formula & symmetry & case & expt. & theory & remark & result \\
\hline
rock-salt TiN & Fm-3m & +2.4% shear strain between [001] and [110] & unstrained TiN (Fm-3m): plasma energy 7 eV & rSCAN & - & density of electronic states g(E) within roughly 0.2 eV on either side of the Fermi level 0.405 states/eV per atom; average Fermi velocity 7.276 10⁵ m/s; orientationally averaged unscreened plasma frequency 7.872 eV; directionally averaged resistivity–mean free path product 5.985 10⁻¹⁶ Ω m²; elastic strain energy 3.000 meV/atom; tangential stress 4.200 GPa \\
CsAlC2S5O & P1 & - & - & r2SCAN & - & formation energy -0.62 eV per atom \\
WRuN$_2$ (tungsten ruthenium nitride) & P3m1, #156 & - & - & vdW-DF-cx & - & V/N 11.2 Å3/atom \\
VKOBr$_3$Cl & P1, #1 & - & - & PBEsol & doubtful & low-frequency dielectric constant 8.8 \\
Li$_2$TlBiBr$_6$ (lithium thallium bismuth bromide) & R$\bar{3}$, #148 & - & - & r2SCAN & - & softest optical mode frequency at q = 0 (negative if unstable) 30.55 cm-1 \\
Co-Ni-Ag compound CoNiAg$_4$ & P4/mmm, #123 & cell parameters taken from CoNiCu$_4$ & - & PBEsol & - & magnetic moment 0.21 μB/atom \\
CsHO & Cmc21 & on the lattice of RbHO & - & r2SCAN & without LO-TO splitting & highest Γ-point phonon frequency 3464 cm-1 \\
SnMgCuAgTe$_4$ & I$\bar{4}$, #82 & +2% uniaxial strain parallel to [001] & - & r2SCAN+D3(BJ)-ATM & - & calculated E$_g$^dir 0.338 eV \\
Al$_3$InN$_2$P$_2$ & P3m1, #156 & - & - & HSE06 & - & density of electronic states g(E) within roughly 0.2 eV on either side of the Fermi level 0.062 states/eV per atom; G$_{VRH}$ 53.84 GPa; E$_{VRH}$ 139.2 GPa; elastic stiffness constant C$_{11}$ 172.3 GPa; elastic stiffness constant C$_{12}$ 73.43 GPa; elastic stiffness constant C$_{13}$ 67.04 GPa \\
Ga$_2$Tl$_2$S$_3$Te & P3m1, #156 & at p = 2 GPa & - & GW (G0W0@PBE) & - & calculated energy band gap 0.24 eV \\
InP (indium phosphide) & - & - & band gap 1.42 eV & r2SCANh & - & calculated energy band gap 1.52 eV \\
HfSSe & P3m1, #156 & - & - & rVV10 & - & softest optical mode frequency at q = 0 (negative if unstable) 10.19 cm-1 \\